Ca₃SiH₂ (Cmcm) by r²SCAN -> electronic contribution to the dielectric constant from r2SCAN 10.45
wolframite-type TaGaO₄ (P2/c) by r2SCAN+rVV10 -> E_form -2.75 eV/atom
CsFeSe₂O₈ (C2/m) by r2SCAN+U -> E_form -1.21 eV/atom
TiRuIrO6 (P42nm) by r²SCAN -> volume per atom 10.6 Å³ per atom
Zn₂BeAu₂ (P6̄m2) by GGA-PBE -> total magnetic moment per atom 0.00 μ_B/atom
Pd₂CaSb (Fm3̄m) by GGA-PBE -> volume per atom 19.6 Å³ per atom
Ti₅As₆ (Cmc2₁) by r²SCAN -> volume per atom 18.5 Å³ per atom
CaKCl₃ (R3c) by r2SCAN+rVV10 -> E_form -2.61 eV/atom; vs observed: CaKCl3 (orthorhombic, Pnma): formation enthalpy -1244.3 kJ/mol, or -2.5793 eV/atom (298 K)
ZrCu₃LiSe₄ (P4̄3m) by r²SCAN -> total magnetic moment per atom 0.00 μ_B/atom
Al₂Hg₃Br₈ (P1̄) by r2SCAN+D4 -> magnitude of the lattice energy 223.5 kJ mol⁻¹
Sc₃B₅C (P6̄2m) by r²SCAN (remark: metallic, and in good metals electrons carry most of the heat) -> Debye velocity vD 8.17 km/s, maximum speed of sound in any direction 11.96 km/s, lowest elastic wave velocity along any direction 7.08 km/s, Zac (polycrystalline) 43.6 MRayl, minimum lattice thermal conductivity at 300 K (Cahill model) 1.76 W m⁻¹ K⁻¹
NbFeBr₆ (P3̄1m) by PBE+U (remark: the magnetic order is undecided) -> largest site-resolved magnetic moment 3.50 μ_B, Js 0.12 T, modulus of the electron spin polarization P(EF) 100 %, energy change from FM to the most stable non-FM ordering 1 meV per magnetic atom